DFT results

Within HSE06, Zn on Si's site in β-Si3N4 (space group P63/m) (neutral, 2 unpaired electrons) (remark: its small supercell probably lowers the symmetry) is found to have a d(Zn–N) for the 2 closest N atoms of 1.89 Å, a Zn–N distance (3rd nearest N atom) of 1.95 Å and a Zn–N distance (4th nearest N atom) of 1.99 Å.